First-principles data

Calculations on the reaction Si-CH3 + H2S → Si-SH + CH4 of one molecule with one Si-CH3 bond in amorphous organosilicate dielectric (SiCOH) averaging 0.33 methyl groups per silicon atom (simulated as Si30C10O55H30) (attack on Si bonded to 3 O and 1 C, cleaving one 1.84 Å bond to C that carries 3 H and 1 Si, at 111°, 111° and 111° to that bond, site chosen for low TS energy) with rev-vdW-DF2 on r²SCAN+rVV10 geometries (remark: the same calculation in r2SCAN+rVV10 missed its lab check on reaction energies; the glass is a bond-switching model) yield an energy of reaction (referenced to the free gas and pristine glass, with the byproduct desorbed to the gas phase, negative when favorable) of -0.62 eV.

Calculations on the H_i–O_i center in monoclinic hafnium(IV) oxide (total magnetic moment 1 μB for q = -2 and 0 μB for q = -3, metastable configuration at q = -3) with DD-r²SCAN (remark: one charge is never the lowest (negative U); the pair isn't bound at some charges; such values missed their lab check) yield a vertical optical transition energy for electron ionization at q = -3 of 5.28 eV.

With LAK with a full core hole on r²SCAN geometries, we obtain for an O atom (neighbours Zn at 1.96 Å (which has 5 O), Zn at 1.99 Å (5 O), In at 2.11 Å (6 O), In at 2.25 Å (6 O)) in non-crystalline In–Ga–Zn oxide with [In]:[Ga]:[Zn] = 2:1:2 (quenched sample no. 7, free of defects, convolved with a 1 eV broadening function, energies calibrated on the observed peak of ZnO) (remark: such values missed their lab check; a learned potential made the glass) an O K-edge XANES onset energy at σ = 0.25 Mb of 531.89 eV, a normalized first moment of the O K-edge XAS spectrum over 528–548 eV of 538.80 eV, a X-ray absorption peak energy E_p (O K edge, 1st of 4 peaks) of 533.5 eV, an energy of the 2nd of 4 maxima in the oxygen K-edge X-ray absorption spectrum of 536.7 eV, a position of the 3rd of 4 oxygen K-edge X-ray absorption peaks of 538.7 eV and an E_peak (O K-edge XAS, peak 4 of 4) of 545.9 eV.

With r²SCAN with a full core hole, we obtain for an O atom (neighbours Zn at 1.92 Å (which has 4 O), In at 2.05 Å (5 O), In at 2.12 Å (5 O); 2.47 Å from the defect) at an O vacancy (charge +2; the missing O was bonded to 3 In; nearest metals In at 2.2 Å, In at 2.4 Å, In at 2.7 Å, Zn at 2.9 Å and In at 3.4 Å) in a-In-Zn-O (cation ratio In:Zn = 5:1) (1 eV smearing, energy calibration from the experimental ZnO peak position) (remark: not checked against measurements; a learned potential made the glass) a σ_peak (O K-edge absorption, 1st of 3 peaks) of 0.82 Mb, an O K-edge absorption cross section at the 2nd of 3 peaks of 0.53 Mb and an O K-edge absorption cross section at the 3rd of 3 peaks of 0.52 Mb.

Calculations on a surface Si atom (bonded to O, Si and 2 Ge, and to N of the adsorbate; 1.1 Å below the adsorbate-free surface's top heavy atom) beside intact adsorbed Hf(NMe2)4 on Si0.5Ge0.5(100) with Si–OH and Ge–H on every dimer, alternating sides along the dimer row (surface coverage 0.82 nm⁻²) with r²SCAN on r²SCAN+rVV10 geometries (remark: one random arrangement of the alloy; at best metastable, as a reacted form is lower) yield a Q_Bader of Si (ground state) of 1.33 e and a Bader charge of Si with the core hole (hole charge included) of 0.47 e.

Calculations on the reaction HF(g) → HF(surface, split or whole) on previously adsorbate-free (110) face of rutile-structure SnO2 loaded with 0.8 HF per square nanometer (1.29 nm² supercell) with r²SCAN+rVV10 (remark: not checked against measurements; sensitive to the slab's thickness) yield a cumulative average reaction energy up to this coverage, starting from zero of -2.29 eV.

Calculations on a bilayer of H-WSeTe (Te-W-Se from the bottom) on H-WSeTe (Se-W-Te from the bottom) with its upper layer shifted 5/6 of the cell's long diagonal from AbA AcA stacking (sites lettered from the bottom, anions in capitals, AbA BaB is at 1/3) with r²SCAN+rVV10 (remark: not checked against measurements) yield a stacking energy relative to AbA BaB of 63.20 meV per unit cell and a d_int (distance between the layers' facing atomic planes) of 4.044 Å.

Calculations on polar o-Hf0.5Zr0.5O2 co-doped on the cation sublattice with Si (3.12%) and Ce (3.12%) (zero external stress, random alloy modelled by one Hf15Zr15SiCeO64 SQS) with r²SCAN+rVV10 yield a mean static dielectric constant at fixed strain of 23.5, a long-axis (a) static dielectric constant, strain-clamped of 20.6, a b-axis static k value at fixed strain of 24.8 and an ε_33^S (static, polar axis c) of 25.2.

Calculations on an O atom (bonded to 1 In and 2 Ga at 1.82 to 2.26 Å) (the higher in coupling of 2 such) in non-crystalline In–Ga–Zn oxide with [In]:[Ga]:[Zn] = 2:3:1 (quenched structure 3, no defects) with LAK on r²SCAN geometries (remark: such values missed their lab check; a learned potential made the glass) yield a C_Q(¹⁷O) of 4.57 MHz.

Calculations on the Zn(C2H5)2* fragmentation step giving Zn(C2H5)* + C2H5* on an Ni(111) slab with RPBE//rev-vdW-DF2 (remark: it probably has a faster way to split; no saddle, as the path falls straight to the products) yield an apparent barrier along the proposed path, referenced to the gas-phase reactant of 0.40 eV.

With binary-encounter-Bethe (BEB) theory on G0W0 levels//ωB97X-D3(BJ), we obtain for gaseous V(SMe)4 (name: tetrakis(methanethiolato)vanadium) (remark: not checked against measurements) a ⟨σ_ion v⟩ for Maxwellian electrons at kT_e = 2 eV of 1.6e-15 m³/s, a ⟨σ_ion v⟩ for Maxwellian electrons at kT_e = 3 eV of 1.1e-14 m³/s, a ⟨σ_ion v⟩ for Maxwellian electrons at kT_e = 5 eV of 5.9e-14 m³/s and a ⟨σ_ion v⟩ for Maxwellian electrons at kT_e = 10 eV of 2.7e-13 m³/s.

Calculations on near-interfacial O_i defect in an a-HfO2/a-InGaZnO4 stack (6.1 Å into the amorphous InGaZnO4 from interface 1, bonded to 1 In + 1 O + 1 Zn at charge 0, bonded to 3 Ga + 1 In at charge -2) with r2SCAN (remark: one site in one model; the same calculation in HSE06 missed its lab check) yield an effective electron correlation energy, U_eff, of the defect in charge state -1 of -1.26 eV.

With PBEsol ΔSCF on r²SCAN+rVV10 geometries, we obtain for a surface O atom (bonded to 3 Al, and to Ti of the adsorbate; 2.6 Å below the adsorbate-free surface's top heavy atom; one of 3 alike) beside the adsorbed product of the step O-H* + Ti(OiPr)4 → O-Ti(OiPr)3* + iPrOH on α-Al2O3(0001) chlorinated to 5.1 terminal Cl and 5.1 bridging OH per nm² (surface coverage 0.73 nm⁻²) (remark: its lab check passed, but had no case like this; the product may have lower forms) an E_B(O 1s) (adsorbate-free surface E_vac = 0, calibrated to one experimental line) of 538.25 eV and an O 1s core-level shift with respect to the substrate line of 0.21 eV.

With r2SCAN, we obtain for interstitial H (charge +1) in amorphous InGaZnO4 of low density (5.24 g/cm³) (remark: not checked against measurements; a learned potential made the glass; without the cell's charged background, about 0.2 eV higher per unit of positive charge; with the core hole its sign may differ; some sites aren't minima in HSE06; some sites include a lasting rearrangement of the glass) an initial-state O 1s binding energy shift (averaged over non-hydroxyl O within 4 Å of the defect, relative to the same atoms in the defect-free structure, mean of 36 sites) of 0.12 eV, a ΔBE(O 1s) (initial state, with defect minus without for the same atoms, mean over non-OH O at r ≤ 4 Å from the defect, min over 36 sites) of -0.07 eV and an initial-state chemical shift of the O 1s binding energy (average for O up to 4 Å from the defect, OH groups excluded, relative to their own defect-free values, upper end of the range over 36 sites) of 0.23 eV.

Calculations on the removal of one surface atom as AuCl(g) on Cl-covered Au(111) at a coverage of 10.3 Cl atoms/nm², starting from the clean surface (0.87 nm² supercell) with RPBE//r²SCAN+rVV10 (remark: not checked against measurements; a rebuilt layer, which a real surface needn't reach; an upper bound) yield an energy cost of removal at the easiest site found, with any ligands abstracted from the surface of 0.87 eV.

With r²SCAN+rVV10, we obtain for one Cd atom on free-standing monolayer 1H-MoSe2 with two Se vacancies, one in each face and as close as they can be (where it lands, in a periodic sheet of 79 atoms) an energy of the highest occupied state referenced to the atom-side vacuum level of -5.01 eV and an absolute LUMO level on the vacuum scale, atom side of -4.35 eV.

With harmonic transition-state theory on r²SCAN+rVV10//rev-vdW-DF2, we obtain for the reaction Al(CH3CH(CH2)CH3)3* → Al(CH3CH(CH2)CH3)2* + CH3CH(CH2)CH3* on Al-terminated θ-CuAl2(001) precovered with 5.5 I per nm² (supercell area of 1.83 nm²) (remark: the same calculation in rev-vdW-DF2 missed its lab check on clean surfaces' barriers; the surface itself rearranges; the layer rearranges into a higher form than its reference, and a lower one may exist; the search may have missed a lower arrangement of the layer; only an estimate, as no saddle converged; may be too fast, as any rise to the separated fragments isn't counted) a log₁₀ of the reaction probability per gas-surface collision at 300 °C, without blocking by the layer of -8.9.

With RPBE, we obtain for interstitial O at the coincidence interface of Al-terminated θ-CuAl2(001) with O-terminated α-quartz SiO2(0001) (one solute atom per 1.08 nm², matched at 3:5 surface cells, rotated by 15°, SiO2 strained by 3.5% and -0.4%) (remark: the same calculation in r2SCAN missed its lab check; an idealized interface, with no sites tried inside the SiO2; the partner has distorted; the conductor would break within itself first; the fracture surfaces are metastable; the bare oxygen-rich face may have a lower form) a ΔW_sep per solute atom (Rice-Wang), solute on the CuAl2 fracture surface, negative for embrittlement of 0.18 eV.

Calculations on the etch step (*Si)3Si(CH3) + HF(g) → (*Si)2SiF(CH3) + *SiH (HF breaking the Si-Si back bond) on Si(111), with one H on each top Si atom (1.15 nm² cell) with HSE06-D3(BJ)//r²SCAN+rVV10 (remark: not checked against measurements) yield an initial-state adsorption energy E_ad (negative for binding) of -0.16 eV and an E(product) − E(separated reactants) of 0.01 eV.

Calculations on the Si_Al–V_N center in aluminium nitride (total magnetic moment 1 μB for q = -1 and 0 μB for q = -2, metastable configuration at q = -2) with r²SCAN + one-dimensional multiphonon theory with HSE06 coupling (remark: one charge is never the lowest (negative U); a lower electronic state was found; depends on where the coupling is taken; such values missed their lab check badly, and real capture can be far faster) yield an electron capture cross section by direct multiphonon emission at 300 K for the defect in charge state -1 of 5.6e-22 cm².

Calculations on a Zn atom (bonded to 4 O at 1.89 to 2.24 Å) in a-In-Zn-O (cation ratio In:Zn = 1:5) (quenched structure 4, no defects) with r²SCAN with semicore states (remark: such values missed their lab check; a learned potential made the glass) yield a ⁶⁷Zn C_Q of 32.0 MHz.

With r2SCAN, we obtain for the Ga_i defect in vanadium aluminium carbide [P6_3/mmc, hexagonal] a μ(Ga) of 0 μB, a defect relaxation volume of 14.9 Å3, a minimum Ga-Al distance of 2.23 Å and a minimum Ga-V distance of 2.68 Å.

Calculations on a short-circuited Mo(110)/wurtzite Al0.67Sc0.33N(0001)/Mo(110) capacitor (8 cation planes thick, ordered alloy with zigzag chains of the rarer cation, bcc Mo strained to fit the film, abrupt single-domain model, with 1/3 H added for each outermost cation at its top interface, polarized away from the top interface) with LDA on r²SCAN+rVV10 geometries (remark: not checked against measurements; includes any change in the interface's reconstruction) yield an energy of hydrogenating the interface from its stoichiometric state, referenced to H2 at 0 K, uncorrected of -0.22 eV per H added.

Calculations on a Si vacancy near the interface of HfO2/SiO2 on (110)-oriented Si (0.8 Å into the Si from interface 1, the upper (110) face of Si against SiO2, at a site bonded to 1 O + 3 Si) with HSE06 (remark: one site in one model; one charge is only metastable; includes a wider rearrangement of the stack; the carrier is trapped on other atoms nearby; this method missed its lab check) yield a -1/-2 CTL with respect to the VBM of Si of 1.48 eV, a thermodynamic transition level (-1/-2), energy below the conduction band minimum of Si of -0.35 eV, a thermodynamic transition level ε(-1/-2) relative to the valence band maximum of amorphous SiO2 of 5.02 eV, an E_CBM(a-SiO2) − ε(-1/-2) of 2.45 eV, a thermodynamic transition level ε(-1/-2) relative to the valence band maximum of amorphous HfO2 of 4.34 eV and an E_CBM(a-HfO2) − ε(-1/-2) of 1.22 eV.

Calculations on the aqueous conversion of [ReO3(C2HO4)(H2O)2] (distorted octahedral, singlet, ligand bound by 1 carboxyl O, protonated at carboxyl O) to [ReO2(C2O4)(OH)(H2O)] (octahedral, singlet, ligand bound by 2 carboxyl O) (balanced by liquid water; ligand, in any protonation state: oxalate) with PBE0-D3(BJ)/SMD//B3LYP-D4 with no outer waters (remark: not checked against measurements) yield a standard ΔG at 25 °C of 8.0 kJ mol⁻¹.

Calculations on the Be_Ga–N_As center in gallium monoarsenide (charge -1, C3v symmetry, local vibrational mode: the 3rd highest of 4) with r2SCAN yield a fraction of the mode's kinetic energy localized on the defect's Be atom of 0.51, a fraction of the mode's kinetic energy localized on the defect's N atom of 0.34, a fraction of the mode's kinetic energy on a Ga atom 2.08 Å from the defect's N atom (largest fraction among 3 such atoms) of 0.03, a kinetic energy fraction of the mode localized on the 2nd largest contributor of the 3 Ga neighbors at 2.08 Å from the defect N of 0.03, a kinetic energy fraction of the mode localised on the 3rd largest contributor of the 3 Ga neighbours at 2.08 Å from the defect N of 0.03 and a vibration angle of the defect's Be atom from a ⟨111⟩ direction of 0 °.

Calculations on the band of the skeletal bend at N bonded to two C and two Ru (the higher in wavenumber of 2 such; one mode per cell) at the reacting site after the step SiMe3(NMe2) → SiMe3* + NMe2* on O/Ru(0001) at θ = 1/4 ML, hcp hollow sites, (2×2) (1.0 nm² surface cell) with r²SCAN+rVV10 (remark: such values missed their lab check in r2SCAN+rVV10; the product may have lower forms) yield an ω_harm of 543 cm-1 and a harmonic frequency of the deuterated isotopologue (D replacing H) of 459 cm-1.

With HSE06, we obtain for an O atom (bonded to 2 Si at 1.62 Å with an angle of 148°; 2.4 Å from the defect's centre; 5.5 Å into the amorphous SiO2 from the other interface) at an O vacancy (charge 0; 4.5 Å into the amorphous SiO2 from the interface) in a stack of SiO2 on Si0.75Ge0.25(001) biaxially strained to the Si lattice constant (remark: one small model of the interface; the alloy is an ordered stand-in) a ground-state IAO charge of O of -0.92 e.

With rev-vdW-DF2, we obtain for the reaction AlCl* → Al* + Cl* on Al/Cu-terminated η2-CuAl(001) (axes b < c < a) (remark: this method missed its lab check) a barrier height from the adsorbed reactant to the transition state of 0.31 eV and an E_a,app (from the gas-phase reactant) of -1.59 eV.

Calculations on a Si vacancy (charge 0; 2.1 Å into the Si from the interface; nearest its centre are Si at 1.3 Å, Si at 2.1 Å and Si at 2.2 Å) in a stack of SiO2 on Si(001) under 1.5% biaxial compression with PBEsol on HSE06 geometries (remark: atoms' shifts narrowly missed their lab check; one small model of the interface) yield a change in initial-state Si 2p binding energy caused by the defect at one atom 3.3 Å from its centre of 0.25 eV, a change in initial-state Si 2p binding energy caused by the defect at one atom 3.5 Å from its centre of 0.17 eV, a change in initial-state Si 2p binding energy caused by the defect at one atom 3.6 Å from its centre of 0.15 eV, a change in initial-state Si 2p binding energy caused by the defect at one atom 3.7 Å from its centre of -0.18 eV, a change in initial-state Si 2p binding energy caused by the defect at one atom 3.8 Å from its centre of -0.11 eV and an initial-state ΔBE(Si 2p) due to the defect (single atom, lower ΔBE of 2 site types 3.9 Å from defect center) of -0.09 eV.

Calculations on the reaction Si-Si + HBr → Si-Br + H-Si of one molecule with one Si-Si bond in a-Si:H with 10 at.% H (H12Si108 model) (one 2.43 Å Si–Si′ bond selected for low TS energy, attacked Si with 4 Si nearest neighbors, leaving Si′ with 4, ∠Si–Si′–Si = 94°, 104°, 126° from this bond) with r²SCAN+rVV10 (remark: not checked against measurements; a learned potential made the glass; some cells of the glass have a lower form) yield a pre-reaction complex (PRC) formation energy from the free gas molecule and the empty glass host of -0.42 eV.

Calculations on the gas-phase dissociative ionization e⁻ + MoCl5(thf) → MoCl5⁺ + THF + 2 e⁻ (thf: tetrahydrofuran) with B2GP-PLYP-D3(BJ)//ωB97X-D3(BJ) (remark: not checked against measurements) yield a 0 K thermochemical limit for the reaction of 9.85 eV.